polar Pca2₁ ZrO₂ containing Ga on 6.25% of cation sites together with compensating O-site vacancies on 1.56% of O sites (clamped to the polar phase's (001) plane at -1% biaxial strain, in its own lowest orientation, one quasi-random Zr30Ga2O63 cell) was studied in LDA (remark: not checked against measurements), where its shortest edge of the pseudocubic cell equals 4.957 Å, its middle edge of the pseudocubic cell equals 5.062 Å and its longest edge of the pseudocubic cell equals 5.145 Å.

Mn on Zr's site in monoclinic ZrO2 [P21/c] (charge -1, spin 2, about C1 symmetry, nucleus: O with 1 Mn at 1.93 Å and 2 Zr at 2.06 Å, 1.93 Å from the atom with the most spin) was studied in HSE06, where its principal ¹⁷O hyperfine value (smallest in size) equals -1.47 MHz, its principal ¹⁷O hyperfine value (middle in size) equals -3.08 MHz, its principal ¹⁷O hyperfine value (largest in size) equals 4.22 MHz and its core-polarization part of the isotropic ¹⁷O hyperfine coupling equals -1.06 MHz.

Within ωB97M-V/SMD//B3LYP-D4, the aqueous cleavage of the Si-N bond of Si(NH2)(OH)2-NH2 (a cluster model of silicon nitride) by HF with HCl (3 further explicit waters, etchant at 1 mol/L, its parts already together, associative path) (remark: this method missed its lab check; ωB97M-V's Si-N barriers are far below those from measured etch rates) is found to have a gas-phase electronic part of the Gibbs energy barrier at 25 °C of 38.6 kJ/mol, a continuum solvation part of the Gibbs energy barrier at 25 °C of 19.6 kJ/mol, a zero-point part of the Gibbs energy barrier at 25 °C of -14.8 kJ/mol, a thermal enthalpy part of the Gibbs energy barrier at 25 °C of 2.2 kJ/mol and an entropic (-TΔS) part of the Gibbs energy barrier at 25 °C of -4.8 kJ/mol.

Within r2SCAN, P diffusing interstitially in NiSi [Pnma] (at rest P takes a site of Si and pushes that atom out, at the highest saddle for diffusion in three dimensions, P next to 4 Si and 5 Ni, host Si displaced off the lattice sites) is found to have a shortest P-Si distance of 2.15 Å, a shortest P-Ni distance of 2.16 Å and a distance of P from the nearest ideal Si site (a vacated one) of 1.48 Å.

Within DD-r2SCAN, a N–H defect pair (N_O–Hᵢ) in c-In₂O₃ (net spin 0 μB at charge +2 and 1 μB at charge +1, in a metastable form at charge +2) (remark: one charge is never the lowest (negative U); a lower electronic state was found; one vibration describes it poorly; from an extrapolated curve; such values missed their lab check) is found to have a Huang Rhys factor (charge +1, from the geometry of charge +2) of 99.

Vanadium at the Mo position in 2H-MoSe₂ (in the growth that favours it most, with chemical potentials relative to the elements of -2.57 eV for V and -2.25 eV for Mo) was studied in r2SCAN+rVV10 with HSE06 band edges (remark: not checked against measurements), where its formation energy with Fermi level at valence band top (charge -1) equals 0.67 eV and its formation energy with Fermi level in mid gap equals -0.03 eV.

The band of the symmetric Ge-H stretch of GeH3 bonded to Si (2 modes per cell) at the reacting site after the step Ge2H6(g) → GeH3* + GeH3* (at the two atoms of one dimer (bare Si and bare Si)) on Si₀.₅Ge₀.₅(001)(2×1) with chemisorbed H on all spectator sites (2.5 nm² cell) was studied in r2SCAN+rVV10 (remark: the product may have lower forms), where its mean length of the stretching bonds equals 1.531 Å and its Cartesian force constant between the bond's two atoms (along the bond) equals 15.6 eV/Å².

Within r2SCAN+rVV10//rev-vdW-DF2, HCN adsorbed on Si-terminated Mo3Si(110) precovered with 17.7 Si per nm² (1.35 nm² cell) (remark: the same calculation in rev-vdW-DF2 missed its lab check on clean surfaces; the search may have missed a lower arrangement of the layer) is found to have an adsorption energy (negative if bound) of -1.56 eV and a change in adsorption energy from the clean surface (positive if weaker) of 0.03 eV.